DFT results

Task: estimate the r2SCAN+rVV10 result for monoclinic Ac3Zn2Si4 (space group C2/m).
Answer: net spin moment 0.00 μB/atom

Q: What does r2SCAN give for tetragonal Mn3Co4Ga (space group I4/mmm)?
A: The net spin moment is 1.52 μB/atom.

Task: estimate the r2SCAN+rVV10 result for KV2Te3 (space group P21/m) (remark: the magnetic order is undecided).
Answer: net spin moment 0.83 μB/atom

Q: What does r2SCAN give for hexagonal Mg2ZnBN3 (space group P63/mmc)?
A: The net spin moment is 0.00 μB/atom.

Task: estimate the r2SCAN result for monoclinic YAu3Ga2 (space group C2/m).
Answer: net spin moment 0.00 μB/atom

Q: What does PBEsol give for Ti6AuIn (space group Pm-3)?
A: The net spin moment is 0.00 μB/atom.

Task: estimate the HSE06 result for monoclinic Na2CuFeO4 (space group P2/m) (remark: the magnetic order is undecided).
Answer: net spin moment 0.00 μB/atom

Task: estimate the r2SCAN result for monoclinic SrSn2O3 (space group P21/c).
Answer: net spin moment 0.00 μB/atom

Task: estimate the HSE06 result for orthorhombic BiAlO3 (space group Pcca).
Answer: net spin moment 0.00 μB/atom

Task: estimate the rev-vdW-DF2 result for Y4Bi3Te (space group R-3m).
Answer: net spin moment 0.00 μB/atom

Task: estimate the r2SCAN result for orthorhombic La2Rh5Cu5 (space group Cmmm).
Answer: net spin moment 0.00 μB/atom

Q: What does r2SCAN give for chalcopyrite lithium indium ditelluride?
A: The net spin moment is 0.00 μB/atom.